First-principles data

compound  symmetry  theory  volume [Å³/atom]
Cs2Na3(CN2)2(N3)  P1  DFT-r2SCAN  17.9
trigonal Cd2SrP2  P-3m1, trigonal  DFT-r2SCAN  24.0
WRhPt  Pnma  DFT-r2SCAN  14.7
CsRbAu  Cmcm  DFT-PBEsol  50.6
LaTcRh2Si2  Cmmm  DFT-r2SCAN  16.8
CuSi2P3  Cc  DFT-r2SCAN  17.8
Mg4GeTe5  I-4  r²SCAN+rVV10  34.2
cubic VYBa2O6  Fm-3m, cubic  DFT-r2SCAN  14.1